* RbNaSe (P4/nmm), (100) surface, 4.8 Å thick film: HSE06 ionization energy 3.21 eV